Simulation summary

transition-state theory on ωB97M-V//r2SCAN+rVV10 run on model SiOCH: methylated a-SiO2, 2.8 Si-CH3 nm⁻², 1.4 OH nm⁻², reaction O-H* + Si(nPr)(OMe)3 → O-Si(nPr)(OMe)2* + MeOH (Si(nPr)(OMe)3 = trimethoxy(propyl)silane), 1.45 nm² periodic slab, gas held at 10 Pa (remark: r2SCAN+rVV10 missed its lab check on sticking probabilities; one patch of a glass that a learned potential made; the saddle covers only part of the step; the slab may have a lower form) finished: log10 of the site-normalised net rate (s⁻¹) at 150 °C, parallel reactions not considered = -7.3, log10 of the site-normalised net rate (s⁻¹) at 250 °C, parallel reactions not considered = -6.8, log10 of the site-normalised net rate (s⁻¹) at 350 °C, parallel reactions not considered = -6.5, log10 of the site-normalised net rate (s⁻¹) at 450 °C, parallel reactions not considered = -6.3
r2SCAN+rVV10 run on amorphous InGaZnO4 with 6.9 OH groups/nm², surface O atom (bonded to H and In, and to Al of the adsorbate; 0.4 Å above the adsorbate-free surface's top heavy atom) beside the adsorbed product of the step O-H* + AlMe3 → O-AlMe2* + CH4, at a coverage of 0.86/nm² (remark: one small patch, and a learned potential made the glass; the surface is metastable, as it has a lower form; the product may have lower forms) finished: bond distance R(O–H) = 0.96 Å, bond distance R(O–In) = 2.18 Å, O–Al bond length to the adsorbate = 1.86 Å
r2SCAN on r2SCAN+rVV10 geometries run on fluorinated (-111) face of monoclinic-phase HfO2 carrying 18.3 fluorine atoms per square nanometer, C atom (bonded to 3 H and N; one of 4 alike) of intact adsorbed SiMe2(NMe2)2, at a coverage of 0.76/nm² (remark: the surface is metastable, as it has a lower form; a bond of the surface opens) finished: Bader effective charge of carbon in the ground state = 0.26 e, Bader atomic charge q(C) in the core-hole final state, hole charge counted = -0.78 e, core-hole-induced increase in the adsorbate's Bader electron count (overestimates CT) = 0.09, CLS_max − CLS_min for C 1s over like atoms (initial state) = 0.29 eV
optB88-vdW//r2SCAN+rVV10 run on bare Ru(0001) slab, MoCl5 adsorbed on a full inhibitor layer of aniline (bound by aniline → C6H6N* + ½ H2; 1.9 per nm²), cell footprint 1.57 nm² (remark: not checked against measurements; the inhibitors move aside, over an unknown barrier) finished: ΔE_ads for the molecularly adsorbed state (negative = stable) = -4.08 eV